Calculated properties

When monoclinic Ni₃Sn₃Bi in Cm is calculated with PBEsol, the volume is 18.2 Å³/atom.

We ran LDA on a 2D form of trigonal MoSeTe in P3m1 (layer count 4) (remark: doubtful) and found that its ionization energy is 5.57 eV.

When an α-tungsten monoboride(110) slab (6.7 Å thick film) is calculated with SevenNet-0 (machine-learned potential), the surface energy is 2.22 J/m2.

We ran PBE on O substituting for N in InN in F-43m (1 in 16) and found that its substitution energy is -2.73 eV.

We ran PBEsol on HfTaNbC3 in Imm2 and found that its formation energy is -0.80 eV/atom.

We ran PBEsol on a rutile vanadium dioxide(100) slab in P4₂/mnm (6.9 Å thick film) (remark: doubtful) and found that its mean distance to the nearest neighbour is 1.806 Å, its distance between the film's outermost nuclei is 6.512 Å and its shortest distance between two atoms is 1.759 Å.

When a thin (110)-oriented layer of indium phosphide (thickness ~8 Å, Sb replacing the outermost P atoms) is calculated with HSE06, the calculated band gap is 1.26 eV.

We ran PBE on rhombohedral ordered Zn₀.₅Hg₀.₅S₀.₅Te₀.₅ in R3m and found that its lattice constant a is 4.316 Å and its lattice constant c is 20.93 Å.

We ran PBE on a Hf_Sn[0] center in monoclinic ordered Hf₀.₅Ti₀.₅SnS₄ in C2/m (24-atom cell, chemical potentials of the pure elements) and found that its formation energy is -3.71 eV.

We ran PBEsol on a V_O[0] center (site 1 of 2) in paramelaconite (Cu₄O₃) (28-site supercell) (remark: doubtful) and found that its net spin moment of the cell is 1.667 μB.

We ran PBE on a rhombohedral V₂CO(112̄0) slab in R3̄m (8.7 Å thick film) and found that its work function is 3.91 eV.

When monoclinic Pt₂Ni₂Pd in Cm is calculated with PET-OMat-S (machine-learned potential), the shear modulus (Hill average) is 68.14 GPa, the Young's modulus (Hill average) is 183.8 GPa, the highest zone-centre vibration of the computed cell is 216.3 cm⁻¹, the energy of mixing from Pt2Ni3 and Pt2Pd3 in the C2/m structure is 20.96 meV/atom, the Poisson's ratio (Hill average) is 0.349 and the longitudinal speed of sound in a polycrystal is 4.454 km/s.

When a neutral Ge vacancy in MoGeSi in I4mm (27-atom cell) is calculated with PBEsol, the mean outward shift of the defect site's first shell of neighbours is -0.022 Å and the largest shift of a host atom is 0.183 Å.

We ran PBE on a neutral Sn-on-Si antisite (site 2 of 2) in Mg4ZrSnSi2N8 in P1 (32-atom cell) and found that its mean outward shift of the defect site's first shell of neighbours is 0.263 Å and its largest shift of a host atom is 0.283 Å.

We ran revPBE on an As_S center in cubic hafnium oxysulfide in P2₁3 (substituted fraction x = 1/8) and found that its net spin moment of the cell is 1 μB and its largest spin moment on one atom is 0.275 μB.

When monoclinic YSc₃In₂P₅N in C2/m is calculated with LDA, the volume is 18.3 Å³/atom.

We ran SevenNet-0 (machine-learned potential) on a V_Te[0] center (next to 3 Sb) in trigonal Ge₂SbAsTe₅ in P3m1 (36-atom cell, chemical potentials of the pure elements) (remark: doubtful: it includes the strain energy of another functional's geometry) and found that its formation energy is 1.00 eV.

We ran LDA on monoclinic ordered In₀.₂Al₀.₆Ga₀.₂Sb in Pm and found that its energy of mixing from InGa4Sb5 and InAl4Sb5 in the R3m structure is 1.480 meV/atom.

When a hexagonal ScAu₃(0001) slab in P6₃/mmc (7.2 Å thick film) is calculated with PBE, the work function is 4.28 eV.

We ran PBEsol on a monoclinic aluminum tantalate(100) slab in C2/m (17.4 Å thick film) and found that its mean distance to the nearest neighbour is 1.865 Å, its distance between the film's outermost nuclei is 16.02 Å and its shortest distance between two atoms is 1.797 Å.

We ran MACE-MPA-0 (machine-learned potential) on trigonal ordered Mg₀.₂₅Cd₀.₂₅Zn₀.₅O in P3m1 and found that its elastic constant C44 is 26.90 GPa, its Poisson's ratio (Hill average) is 0.359, its longitudinal speed of sound in a polycrystal is 5.399 km/s, its transverse speed of sound in a polycrystal is 2.532 km/s and its elastic Debye temperature is 357.3 K.

When a V_O[0] center (next to 2 Ir) in tetragonal Ba₂IrO₄ in I4/mmm (35-atom cell, chemical potentials of the pure elements) is calculated with MACE-MPA-0 (machine-learned potential), the formation energy is 2.76 eV.

We ran r²SCAN on a rhombohedral Ti₃O₂(101̄1) slab in R3̄c (6.3 Å thick film) (remark: doubtful: it includes the strain energy of another functional's geometry) and found that its surface energy is 1.90 J/m2.

We ran LDA on a sheet of Mo2SeTe3 in P21/m (2 layers) and found that its electron affinity is 3.93 eV.